formula	symmetry	system	functional	remark	result	observed
Pb2CoCdO4	P4/mmm	-	rVV10	doubtful	E_form -0.93 eV/atom	-
ScInGa2O6	R3	biaxial ε∥ = +0.75%, (0001) plane	PBE	-	computed bandgap 2.77 eV	-
B6AlP7	R3m	-	PBE	-	volumetric mass density 2.862 g/cc; mean NN distance 1.993 angstrom; a 3.275 angstrom; c-axis length 57.85 angstrom; ⟨d⟩ from the B site to its 4 NNs 1.991 angstrom	-
fcc Ti	-	-	EAM (force field)	-	VRH shear modulus G 34.19 GPa; aggregate Young's modulus Y (VRH) 91.99 GPa; elastic constant C11 120.5 GPa; elastic constant C12 88.34 GPa; elastic constant C44 56.32 GPa; polycrystalline Poisson's ratio ν (Hill average) 0.345	Ti (P63/mmc): Poisson's ratio 0.32 (commercially pure); Ti (hcp, P63/mmc): Young's modulus 110 GPa; Ti (α (hcp), P63/mmc): shear modulus 44 GPa (293 K)
InGaPAs	R3m	biaxial ε∥ = -0.75%, (0001) plane	PET-MAD-S 1.6 (machine-learned potential)	-	E_strain 1.137 meV/atom; ⟨σ∥⟩ (tension positive) -1.012 GPa	-
WMoSe4	P-6m2	-	rVV10	without LO-TO splitting	ω_max(Γ) 329 cm^-1	-
BaSrHf2O6	P4/mmm	-	WC	-	computed bandgap 3.61 eV	-
In3Al3PAs5	P3m1	biaxial ε∥ = +3%, (0001) plane	LDA	-	a 4.226 angstrom; c-axis length 19.80 angstrom; volumetric mass density 4.506 g/cc; mean NN distance 2.495 angstrom; minimum first-shell distance around In 2.599 angstrom; longest center-to-vertex distance in the In coordination polyhedron 2.623 angstrom	-
CsRbClI	P4mm	biaxial ε∥ = -2.4%, (001) plane	PBEsol	-	lowest ω_opt(Γ) (< 0 if imaginary) 23.55 cm^-1; mean clamped-ion dielectric constant 2.634; isotropically averaged refractive index n(λ → ∞) 1.623; birefringence Δn (ne − no) -0.028	-
GaS	-	nanosheet, +1.2% in-plane biaxial strain	PBE	-	lowest ω_opt(Γ) (< 0 if imaginary) 68.30 cm^-1	-
Y3ScO6	R3	biaxial ε∥ = +0.5%, (10-10) plane	PBEsol	-	E_strain 0.368 meV/atom; ⟨σ∥⟩ (tension positive) 1.106 GPa	-
LaYAl2O6	R32	biaxial ε∥ = +1.2%, (0001) plane	PBEsol	doubtful	electron effective mass m* 1.34 m_0	-